Cu (fcc) sigma-3 (112)[1-10] symmetric tilt grain boundary containing Cl (Cu substitutional site, 0.2 Å off the boundary plane, 1 solute/0.63 nm²) was studied in r2SCAN meta-GGA (remark: this method missed its lab check), where its E_seg vs. substitutional solute in bulk Cu (E_seg < 0: segregation favored) equals -0.67 eV.